Simulation summary

## silicon-I, Zn–Sn complex (ZnSi–SnSi), charge -1, spin 1/2, about C3v symmetry, nucleus: Si with 4 Si at 2.35 to 2.36 Å, 5.99 Å from the atom with the most spin, mean of 3 alike
HSE results
remark: the isotropic part lacks core polarization
²⁹Si isotropic hyperfine coupling constant: -8.40 MHz
axial spin-dipolar term b of the ²⁹Si A-tensor (A∥ = a_iso + 2b): -1.73 MHz